Simulation summary

crystal; symmetry; functional; remark; computed VBM–CBM gap [eV]
C5H3NI2; No. 42; HSE06; -; 3.95
Ta4Ir5P5; I-4; HSE06; -; 1.59
Tm6PtSi2; P-62m; r²SCAN; 4f levels left out; 0.00
lithium tetrafluoroborate; No. 63; r²SCAN; -; 9.76